Computed values

* gaseous Ti(OMe)4(OMe2), name: (dimethyl ether)tetramethoxotitanium: ωB97X-D3(BJ) Hirshfeld charge on the Ti atom 0.60 e, least positive Hirshfeld charge on one methoxo ligand -0.21 e, most positive Hirshfeld charge on one methoxo ligand -0.17 e, Hirshfeld charge on the dimethyl ether ligand 0.17 e
* gaseous Ti(NMe2)3(SMe)⁻, doublet, anion of: tris(dimethylamido)(methanethiolato)titanium: ωB97X-D3(BJ) Hirshfeld charge on the Ti atom 0.38 e, least positive Hirshfeld charge on one dimethylamido ligand -0.34 e, most positive Hirshfeld charge on one dimethylamido ligand -0.32 e, Hirshfeld charge on the methanethiolato ligand -0.37 e, Hirshfeld spin population on the Ti atom 0.88, Hirshfeld spin population on each dimethylamido ligand 0.02
* gaseous Ti(CF3)4⁻, doublet, anion of: tetrakis(trifluoromethyl)titanium: ωB97X-D3(BJ) Hirshfeld charge on the Ti atom 0.38 e, Hirshfeld charge on each trifluoromethyl ligand -0.35 e, Hirshfeld spin population on the Ti atom 0.93, Hirshfeld spin population on each trifluoromethyl ligand 0.02